{"formula": "rhombohedral Ni3 Sc1(022̄1) surface", "sg": "R3̄m, rhombohedral", "xc": "r2SCAN", "surface energy per unit area [J/m^2]": 2.11}
{"formula": "B2 ScIr(211) surface", "xc": "r2SCAN", "surface energy per unit area [J/m^2]": 2.27}
{"formula": "L12 ZrRh3", "sg": "Pm-3m", "case": "(110) surface", "xc": "r2SCAN", "surface energy per unit area [J/m^2]": 2.45}
{"formula": "Cs5RbPtTe2", "sg": "Pnma", "case": "(310) surface", "xc": "r²SCAN+rVV10", "remark": "perhaps lowered by a distortion", "surface energy per unit area [J/m^2]": 0.28}